According to PBEsol, Ta4Ru (I4/m, No. 87) has a C33 of 342.9 GPa, a C44 of 88.95 GPa, a Poisson's ratio from the Hill-averaged bulk and shear moduli of 0.342, a polycrystalline longitudinal elastic wave velocity vl of 4.595 km s⁻¹, a transverse wave speed cT in a polycrystalline solid of 2.252 km s⁻¹ and a θD from the mean sound velocity of 294.6 K.
According to r2SCAN, Y3Ru2Al (P4/mmm, No. 123) (on the lattice of Y3Ru2In) has a C33 of 100.1 GPa, a C44 of 39.10 GPa, a Poisson's ratio from the Hill-averaged bulk and shear moduli of 0.277, a polycrystalline longitudinal elastic wave velocity vl of 4.587 km s⁻¹, a transverse wave speed cT in a polycrystalline solid of 2.548 km s⁻¹ and a θD from the mean sound velocity of 301.8 K.
According to r2SCAN, WCo4Al5 (P4/mmm, No. 123) has a C33 of 257.3 GPa, a C44 of 146.5 GPa, a largest atomic spin magnetic moment of 0.620 Bohr magnetons, a Poisson's ratio from the Hill-averaged bulk and shear moduli of 0.254, a polycrystalline longitudinal elastic wave velocity vl of 6.708 km s⁻¹ and a transverse wave speed cT in a polycrystalline solid of 3.852 km s⁻¹.
At the PBEsol level, MgTlAlTe4 (I-4, No. 82) (on the lattice of MgInAlTe4) shows a C33 of 41.11 GPa, a C44 of 20.24 GPa, a Poisson's ratio from the Hill-averaged bulk and shear moduli of 0.278, a polycrystalline longitudinal elastic wave velocity vl of 2.931 km s⁻¹, a transverse wave speed cT in a polycrystalline solid of 1.625 km s⁻¹ and a θD from the mean sound velocity of 168.5 K.
According to PBEsol, BeZnO2 (I-42d, No. 122) has a C33 of 208.9 GPa, a C44 of 119.6 GPa, a Poisson's ratio from the Hill-averaged bulk and shear moduli of 0.296, a polycrystalline longitudinal elastic wave velocity vl of 7.667 km s⁻¹, a transverse wave speed cT in a polycrystalline solid of 4.125 km s⁻¹ and a θD from the mean sound velocity of 659.2 K.
At the r2SCAN level, BaLuTe2F (P4/mmm, No. 123) shows a C33 of 139.1 GPa, a C44 of 18.44 GPa, a Poisson's ratio from the Hill-averaged bulk and shear moduli of 0.255, a polycrystalline longitudinal elastic wave velocity vl of 3.767 km s⁻¹, a transverse wave speed cT in a polycrystalline solid of 2.161 km s⁻¹ and a θD from the mean sound velocity of 228.3 K.
At the r2SCAN level, LiZrPd2 (P6_3/mmc, No. 194) shows a C33 of 224.8 GPa, a C44 of 42.05 GPa, a Poisson's ratio from the Hill-averaged bulk and shear moduli of 0.342, a polycrystalline longitudinal elastic wave velocity vl of 4.764 km s⁻¹, a transverse wave speed cT in a polycrystalline solid of 2.334 km s⁻¹ and a θD from the mean sound velocity of 305.9 K.
According to PBEsol, CTAS (Ca3Al3Si2TaO14) has a C33 of 236.2 GPa, a C44 of 45.58 GPa, a Poisson's ratio from the Hill-averaged bulk and shear moduli of 0.320, a polycrystalline longitudinal elastic wave velocity vl of 6.482 km s⁻¹, a transverse wave speed cT in a polycrystalline solid of 3.336 km s⁻¹ and a θD from the mean sound velocity of 488.0 K.
At the PBEsol level, K2CdGeO4 (I-4, No. 82) shows a C33 of 42.73 GPa, a C44 of 26.37 GPa, a Poisson's ratio from the Hill-averaged bulk and shear moduli of 0.363, a polycrystalline longitudinal elastic wave velocity vl of 4.145 km s⁻¹, a transverse wave speed cT in a polycrystalline solid of 1.922 km s⁻¹ and a θD from the mean sound velocity of 252.5 K.
According to r2SCAN, TiWIr6 (P-6m2, No. 187) has a C33 of 704.4 GPa, a C44 of 175.2 GPa, a Poisson's ratio from the Hill-averaged bulk and shear moduli of 0.253, a polycrystalline longitudinal elastic wave velocity vl of 5.596 km s⁻¹, a transverse wave speed cT in a polycrystalline solid of 3.219 km s⁻¹ and a θD from the mean sound velocity of 438.0 K.
According to r2SCAN, Sc4Ni3In (R-3m, No. 166) has a C33 of 171.5 GPa, a C44 of 40.02 GPa, a Poisson's ratio from the Hill-averaged bulk and shear moduli of 0.327, a polycrystalline longitudinal elastic wave velocity vl of 5.253 km s⁻¹, a transverse wave speed cT in a polycrystalline solid of 2.665 km s⁻¹ and a θD from the mean sound velocity of 344.1 K.
At the PBEsol level, La2Ga2In2O (I4/mmm, No. 139) shows a C33 of 113.7 GPa, a C44 of 16.54 GPa, a Poisson's ratio from the Hill-averaged bulk and shear moduli of 0.284, a polycrystalline longitudinal elastic wave velocity vl of 3.527 km s⁻¹, a transverse wave speed cT in a polycrystalline solid of 1.936 km s⁻¹ and a θD from the mean sound velocity of 223.9 K.
At the PBEsol level, TaCo2Al3 (P4/mmm, No. 123) shows a C33 of 257.6 GPa, a C44 of 142.3 GPa, a Poisson's ratio from the Hill-averaged bulk and shear moduli of 0.254, a polycrystalline longitudinal elastic wave velocity vl of 6.321 km s⁻¹, a transverse wave speed cT in a polycrystalline solid of 3.630 km s⁻¹ and a θD from the mean sound velocity of 511.6 K.
At the PBEsol level, ReMoP2 (P6_3/mmc, No. 194) shows a C33 of 512.2 GPa, a C44 of 201.8 GPa, a Poisson's ratio from the Hill-averaged bulk and shear moduli of 0.276, a polycrystalline longitudinal elastic wave velocity vl of 6.511 km s⁻¹, a transverse wave speed cT in a polycrystalline solid of 3.622 km s⁻¹ and a θD from the mean sound velocity of 498.1 K.
According to r2SCAN+rVV10, Ca2CrO3Cl (P4/nmm, No. 129) has a C33 of 91.12 GPa, a C44 of 50.49 GPa, a largest atomic spin magnetic moment of 2.411 Bohr magnetons, an orbital moment m_orb of the most strongly magnetic element of -0.020 Bohr magnetons and a Poisson's ratio from the Hill-averaged bulk and shear moduli of 0.227.
According to PBEsol, YGaCl6 (R-3) (on the lattice of BiGaCl6) has a C33 of 57.02 GPa, a C44 of 27.02 GPa, a Poisson's ratio from the Hill-averaged bulk and shear moduli of 0.171, a polycrystalline longitudinal elastic wave velocity vl of 3.798 km s⁻¹, a transverse wave speed cT in a polycrystalline solid of 2.393 km s⁻¹ and a θD from the mean sound velocity of 269.9 K.